Calculated properties

Calculations on WVC$_2$ (P$\bar{6}$) with PBEsol yield an elastic constant C33 of 675.0 GPa, an elastic constant C44 of 127.0 GPa, a Poisson's ratio (Hill average) of 0.304, a longitudinal speed of sound in a polycrystal of 6.952 km/s, a transverse speed of sound in a polycrystal of 3.692 km/s and an elastic Debye temperature of 562.3 K.

Calculations on BaLa2Zn3 (P4/mmm) with PBEsol yield an elastic constant C33 of 65.01 GPa, an elastic constant C44 of 29.88 GPa, a Drude plasma energy (mean over directions) of 3.944 eV, a Drude plasma energy (in the basal plane) of 4.026 eV, a Drude plasma energy (along c) of 3.773 eV and a resistivity times mean free path, ρλ (mean over directions) of 16.61 10⁻¹⁶ Ω m².

With GAM, we obtain for CsCo2P2 (I4/mmm) an elastic constant C33 of 76.26 GPa, an elastic constant C44 of 25.37 GPa, a Poisson's ratio (Hill average) of 0.242, a longitudinal speed of sound in a polycrystal of 4.320 km/s, a transverse speed of sound in a polycrystal of 2.519 km/s and an elastic Debye temperature of 304.6 K.

With optB88-vdW, we obtain for ZrW$_2$S$_2$Se$_4$ (P$\bar{3}$m1) an elastic constant C33 of 44.61 GPa, an elastic constant C44 of 14.64 GPa and a Poisson's ratio (Hill average) of 0.222.

With PBEsol, we obtain for Ti$_2$PtPdIn$_2$ (P$\bar{6}$m2) an elastic constant C33 of 222.4 GPa, an elastic constant C44 of 19.36 GPa, a Drude plasma energy (mean over directions) of 4.572 eV, a Drude plasma energy (in the basal plane) of 3.004 eV, a Drude plasma energy (along c) of 6.683 eV and a resistivity times mean free path, ρλ (mean over directions) of 10.88 10⁻¹⁶ Ω m².

With HSE06, we obtain for MnAg2 (P4/nmm) (remark: not the ground state; doubtful) an elastic constant C33 of 88.04 GPa, an elastic constant C44 of 41.68 GPa, a Poisson's ratio (Hill average) of 0.354, a longitudinal speed of sound in a polycrystal of 3.598 km/s, a transverse speed of sound in a polycrystal of 1.710 km/s and an elastic Debye temperature of 219.3 K.

With PBEsol, we obtain for YCu$_4$Zn$_2$ (I4/mmm) an elastic constant C33 of 219.1 GPa, an elastic constant C44 of 33.30 GPa, a Poisson's ratio (Hill average) of 0.340, a longitudinal speed of sound in a polycrystal of 4.677 km/s, a transverse speed of sound in a polycrystal of 2.303 km/s and an elastic Debye temperature of 318.1 K.

Calculations on HfV$_3$Ga$_2$N$_2$ (P3m1) with PBEsol yield an elastic constant C33 of 303.0 GPa, an elastic constant C44 of 134.3 GPa, a Poisson's ratio (Hill average) of 0.254, a longitudinal speed of sound in a polycrystal of 6.247 km/s, a transverse speed of sound in a polycrystal of 3.588 km/s and an elastic Debye temperature of 513.5 K.

Calculations on Hf$_2$PdPt$_3$ (P4mm) with PBEsol yield an elastic constant C33 of 318.3 GPa, an elastic constant C44 of 73.73 GPa, a Drude plasma energy (mean over directions) of 4.501 eV, a Drude plasma energy (in the basal plane) of 4.942 eV, a Drude plasma energy (along c) of 3.455 eV and a resistivity times mean free path, ρλ (mean over directions) of 12.50 10⁻¹⁶ Ω m².

Calculations on Sr$_2$SnAgN (P4/mmm) with HSE06 yield an elastic constant C33 of 110.3 GPa, an elastic constant C44 of 27.93 GPa, a Poisson's ratio (Hill average) of 0.249, a longitudinal speed of sound in a polycrystal of 4.014 km/s, a transverse speed of sound in a polycrystal of 2.319 km/s and an elastic Debye temperature of 262.8 K.

Calculations on ZrPd$_2$Mg (P6$_3$/mmc) with PBEsol yield an elastic constant C33 of 224.6 GPa, an elastic constant C44 of 34.05 GPa, a Poisson's ratio (Hill average) of 0.356, a longitudinal speed of sound in a polycrystal of 4.913 km/s, a transverse speed of sound in a polycrystal of 2.323 km/s and an elastic Debye temperature of 299.6 K.

Calculations on CrGeN2 (P63/mmc) with PBEsol yield an elastic constant C33 of 593.2 GPa, an elastic constant C44 of 123.4 GPa, a Poisson's ratio (Hill average) of 0.226, a longitudinal speed of sound in a polycrystal of 7.895 km/s, a transverse speed of sound in a polycrystal of 4.697 km/s and an elastic Debye temperature of 719.2 K.